delafossite CoPdO2 (R-3m) was studied in r2SCAN meta-GGA, where its calculated density equals 8.009 g cm⁻³, its mean nearest-neighbour distance equals 1.919 angstrom, its lattice constant a equals 2.825 angstrom, its c-axis lattice parameter equals 17.75 angstrom and its mean bond length between the Co site and its 6 nearest neighbours equals 1.892 angstrom. In experiments on CoPdO2 (R-3m), a = 2.83, c = 17.743 Å (delafossite).
Mo (Im-3m) (-0.5% uniaxial strain along [110]) was studied in r2SCAN meta-GGA, where its calculated density equals 10.22 g cm⁻³, its mean nearest-neighbour distance equals 2.719 angstrom, its minimum distance from Mo to its nearest neighbors equals 2.719 angstrom, its first-shell Mo bond distance (max.) equals 2.732 angstrom and its mean ε_trans equals 0.152 %. As measured, unstrained Mo (Im-3m) has a density of 10220 kg/m³ (>99% pure).
Within r2SCAN meta-GGA, Ru2AlSi (Fm-3m) (uniaxially strained by +0.5% along [110]) is found to have a calculated density of 8.432 g cm⁻³, a mean nearest-neighbour distance of 2.537 angstrom, a minimum distance from Ru to its nearest neighbors of 2.536 angstrom, a first-shell Ru bond distance (max.) of 2.550 angstrom and a mean ε_trans of -0.137 %.
Within r2SCAN meta-GGA, AgAu5Ga2 (I4/mmm) is found to have a calculated density of 14.86 g cm⁻³, a mean nearest-neighbour distance of 2.822 angstrom, a lattice constant a of 6.688 angstrom, a c-axis lattice parameter of 6.159 angstrom and a mean bond length between the Ga site and its 12 nearest neighbours of 2.952 angstrom.
Within HSE06 hybrid DFT, Cs2Li2Cd2TeSe3 (C2) is found to have a calculated density of 4.730 g cm⁻³, a mean nearest-neighbour distance of 2.915 angstrom, a lattice constant a of 6.329 angstrom, a unit-cell edge length b of 15.22 angstrom, a c-axis lattice parameter of 6.333 angstrom and a β (conventional cell) of 90.50 °.
Mo3Ni2 (C2/m) was studied in DFT (PBEsol), where its calculated density equals 10.15 g cm⁻³, its mean nearest-neighbour distance equals 2.523 angstrom, its lattice constant a equals 12.41 angstrom, its unit-cell edge length b equals 4.229 angstrom, its c-axis lattice parameter equals 2.577 angstrom and its β (conventional cell) equals 101.4 °.
Ge8SnSi (Cm) was studied in r2SCAN meta-GGA, where its calculated density equals 5.119 g cm⁻³, its mean nearest-neighbour distance equals 2.457 angstrom, its lattice constant a equals 21.09 angstrom, its unit-cell edge length b equals 4.055 angstrom, its c-axis lattice parameter equals 5.736 angstrom and its β (conventional cell) equals 105.8 °.
Within r2SCAN meta-GGA, Y2RhAuAl4 (Amm2) is found to have a calculated density of 6.339 g cm⁻³, a mean nearest-neighbour distance of 2.654 angstrom, a lattice constant a of 6.974 angstrom, a unit-cell edge length b of 4.248 angstrom, a c-axis lattice parameter of 10.36 angstrom and a mean bond length between the Au site and its 9 nearest neighbours of 2.765 angstrom.
Fr4Au4SeS3 (Imm2) was studied in r2SCAN meta-GGA, where its calculated density equals 7.022 g cm⁻³, its mean nearest-neighbour distance equals 2.775 angstrom, its lattice constant a equals 7.262 angstrom, its unit-cell edge length b equals 13.89 angstrom, its c-axis lattice parameter equals 8.696 angstrom and its mean interatomic distance between selenium and its 2 nearest neighbouring atoms equals 2.439 angstrom.
YAuSe2 (R-3m) was studied in r2SCAN meta-GGA, where its calculated density equals 6.072 g cm⁻³, its mean nearest-neighbour distance equals 2.517 angstrom, its lattice constant a equals 4.253 angstrom, its c-axis lattice parameter equals 23.25 angstrom and its mean bond length between the Se site and its 4 nearest neighbours equals 2.748 angstrom.
CsRb2Ir3S6 (Cm) was studied in HSE06 hybrid DFT, where its calculated density equals 6.900 g cm⁻³, its mean nearest-neighbour distance equals 2.610 angstrom, its lattice constant a equals 6.429 angstrom, its unit-cell edge length b equals 11.14 angstrom, its c-axis lattice parameter equals 7.526 angstrom and its β (conventional cell) equals 106.6 °.
AuInSn (P42/mmc) was studied in r2SCAN meta-GGA, where its calculated density equals 9.762 g cm⁻³, its mean nearest-neighbour distance equals 2.876 angstrom, its lattice constant a equals 4.655 angstrom, its c-axis lattice parameter equals 6.759 angstrom and its d_min(Au–any atom) equals 2.876 angstrom.